Calculated properties

ordered Hf₀.₅Ti₀.₅Bi₂ in I422, No. 97; r2SCAN+rVV10; shortest Hf–Ti bond length 3.01 Å; shortest Ti–Bi bond length 3.06 Å
Sr2AlRhO6 in Fm-3m; r2SCAN; elastic constant C11 308 GPa; elastic constant C12 119 GPa; elastic constant C44 113 GPa
Mg-Cu-In compound Mg₆CuIn₂ in P6̄2m, No. 189; r2SCAN; elastic constant C11 96.4 GPa; elastic constant C12 30.0 GPa; elastic constant C13 32.1 GPa; elastic constant C33 66.5 GPa; elastic constant C44 19.0 GPa
SrAu₂GeSe₂S₂ in C2, No. 5; r2SCAN+SOC; valence-band spin splitting 33 meV; VB spin-splitting coefficient α 0.26 eV Å; spin splitting of the conduction band 6 meV; k-linear conduction-band spin-splitting coefficient 0.27 eV Å
CuHgZrI6 in Cm; r2SCAN+rVV10; cell volume per atom 37.3 Å3/atom
Sr-Co-Ga compound SrCo₂Ga₉ in P6/mmm, No. 191; r2SCAN; magnitude of e²qQ/h at the Co site 19.7 MHz; highest nuclear quadrupole resonance frequency of cobalt 4.22 MHz
Ti-Pt-Zn compound TiPtZn₂ in P2₁/m, No. 11; r2SCAN; Ti 3d orbital occupancy per atom 3.1; centroid of the occupied Ti 3d PDOS (EF = 0) -2.03 eV; Pt 5d orbital occupancy per atom 9.1; centroid of the occupied Pt 5d PDOS (EF = 0) -3.96 eV; Zn 3d orbital occupancy per atom 10; centroid of the occupied Zn 3d PDOS (EF = 0) -7.53 eV
CsTl₂IF₂ in P2₁/m, No. 11; r2SCAN+rVV10; electric field gradient (EFG) Vzz at cesium nuclei 8.17 ×10²¹ V/m²; η of the EFG at Cs 0.81; magnitude of e²qQ/h at the Cs site 0.678 MHz; highest nuclear quadrupole resonance frequency of cesium 0.135 MHz; electric field gradient (EFG) Vzz at iodine nuclei 8.05 ×10²¹ V/m²; η of the EFG at I 0.63